Calculated properties

crystal & symmetry & case & functional & heat-carrier mean free path (median) [nm] & median v$_{g}$ (heat carriers) [km/s] & median relaxation time of heat-carrying phonons [ps] \\
\hline
Li2CaGeO4 & I-42m & at 600 K & r2SCAN & 7.8 & 3.6 & 1.9 \\
BiGaCrO$_{6}$ & P4$_{2}$nm & calculated at 600 K & r2SCAN & 14 & 3.0 & 3.8 \\
La$_{3}$FeO$_{6}$ & Cmc2$_{1}$ & calculated at 300 K & r²SCAN+U & 46 & 2.6 & 12 \\
Sr2ZnS3 & Pnma & at 600 K & r2SCAN & 9.7 & 2.4 & 3.5 \\
Ba$_{3}$CoSb$_{2}$O$_{9}$ & P$\bar{3}$m1 & calculated at 600 K & r²SCAN+U & 15 & 3.1 & 4.1 \\
GaCr$_{3}$TiSe$_{8}$ & R3m & calculated at 300 K & r2SCAN & 130 & 2.4 & 45 \\
CuAl$_{2}$CrTi$_{2}$S$_{8}$ & Cm & calculated at 300 K & r2SCAN & 140 & 3.6 & 33 \\
chalcopyrite In$_{0.5}$Al$_{0.5}$As & - & calculated at 300 K & r²SCAN+rVV10 & 380 & 2.4 & 120 \\
CuMnTeS & R3m & calculated at 300 K & r2SCAN & 56 & 1.7 & 33 \\
Mn$_{2}$CrTaO$_{6}$ & R3 & calculated at 300 K & r²SCAN+U & 80 & 3.4 & 18 \\
MgP2O6 & C2/c & at 300 K & r2SCAN & 7.0 & 2.5 & 3.1 \\
Fe3(BO3)2 & Pnnm & at 600 K & r²SCAN+U & 7.1 & 3.4 & 2.1 \\
Nd$_{3}$WO$_{6}$(BO$_{3}$) & P6$_{3}$ & calculated at 300 K & r2SCAN & 33 & 2.7 & 9.8 \\
CrO(SeO$_{4}$) & P$\bar{1}$ & calculated at 300 K & r2SCAN & 15 & 3.2 & 4.9 \\
zinc-blende cobalt(II) oxide & - & calculated at 300 K & r²SCAN+U & 140 & 3.2 & 37 \\
wolframite-type nickel molybdate & - & calculated at 300 K & r²SCAN+U & 24 & 3.5 & 6.3 \\